Simulation summary

Compound	System	Method	Remark	Stable charge state with the Fermi level at the VBM of monoclinic ZrO$_2$ [e]	Defect charge state favoured when the Fermi level sits at the conduction-band minimum of m-ZrO$_2$ [e]
O interstitial near the m-ZrO$_2$(001)/a-SiO$_2$ interface	4.1 Å from interface 1 in a-SiO$_2$, bonded to 2 Si for q = 0 and to 2 Si for q = -2	r²SCAN	one site in one model; shallow levels aren't counted; includes a wider rearrangement of the stack; the defect moves or rebonds away from this site; its depth differs with its charge	0.00	-2